Calculated properties

| Crystal | Space group | Case | Theory | Remark | Magnetization M [μB/atom] |
|---|---|---|---|---|---|
| Ir3 Ti4 V1 (100) | I4/mmm, No. 139 | 8.7 Å film | DFT (PBEsol) | - | 0.20 |
| Al3 Mn1 (100) | P42/mnm, No. 136 | 15.5 Å film | r2SCAN meta-GGA | - | 0.43 |
| W2Fe3Si | P63/mmc | (10-10) surface, 12.2 Å film | HSE06 hybrid DFT | - | 1.35 |
| CrTiZrN3 | I4mm | (110) surface, 8.7 Å film | DFT (PBEsol) | - | 0.44 |
| La2NiRuO6 | P21/c | (010) surface, 5.6 Å film | HISS | doubtful: the run may have ended in a false, metastable or unconverged electronic or spin state | 0.30 |
| Co3 Fe2 Si3 | Amm2, No. 38 | - | DFT (PBEsol) | - | 0.20 |
| CoSi (cobalt monosilicide) | Pnma, No. 62 | (100) surface, 7.9 Å film | rMS-RPBEl | - | 0.43 |
| Cu1 Fe1 Hf2 (110) | Fm-3m, No. 225 | 4.5 Å film | HSE06 hybrid DFT | - | 0.04 |
| Fe2 La1 Si1 | - | slab cut parallel to the (11-20) plane, about 8 Å thick (on the ordered crystal's own axes), with Os for the outermost Fe | HSE12s | - | 0.73 |
| Fe1 La1 Mn1 Si2 (100) | I-4m2, No. 119 | 7.9 Å film | HSE06 hybrid DFT | - | 1.24 |
| CoNi2Al2 | R-3m | (0001) surface, 9.7 Å film | r²SCAN+rVV10 | - | 0.18 |
| Fe4 Ti3 V1 | P4/mmm, No. 123 | - | r2SCAN meta-GGA | doubtful | 0.11 |
| Co1 Pt5 (100) | Cmmm, No. 65 | 7.7 Å film | HSE03 | doubtful: the cells may be in different spin or electronic states, so their differences needn't come from the stated change | 0.55 |
| Au3 Mn1 Ni6 Pd2 | Pmm2, No. 25 | - | BLYP | - | 0.59 |
| Al1 Cr1 Mn2 (110) | P4/mmm, No. 123 | 8.0 Å film | r2SCAN meta-GGA | doubtful | 0.74 |
| B1 Cr1 O4 | I-4, No. 82 | - | MS1 | - | 0.17 |